Computed values

We ran r²SCAN+U+rVV10 shifted to the HSE06 gap on triclinic MnAg₂RbCl₈ in P1̄ and found that its n (λ = 589 nm, E at 35° to b) is 1.36, its refractive index at 589 nm for light polarized at 25° to a is 1.98 and its RI at 589 nm (17° from the c axis) is 2.21. When trigonal Fe₂CrV₆ in P3̄m1 is calculated with DFT-r2SCAN, the NN Fe–Fe separation is 2.50 Å, the NN V–V separation is 2.51 Å and the nearest-neighbour V–Cr distance is 2.52 Å.